Calculated properties

DFT (r2SCAN) predicts that a Mg atom occupying a Hf lattice site in baddeleyite-type HfO2 (in its lowest form at each charge) (remark: not checked against measurements) has a transition level ε(0/2−) measured from the VBM of 0.48 eV, a pressure coefficient of the (0/-2) charge transition level with respect to the valence band edge of 7 meV/GPa and a pressure dependence of the (0/-2) level depth below E_C, d(E_C − E_T)/dP of -2 meV/GPa.
DD-r2SCAN predicts that an Ir atom occupying a Si lattice site in 4H-SiC (on the hexagonal site of Si, net spin 1 μB at charge 0 and 2 μB at charge -1) has a transition level ε(0/−) measured from the VBM of 2.46 eV and a transition level ε(0/−) measured down from the CBM of 1.05 eV.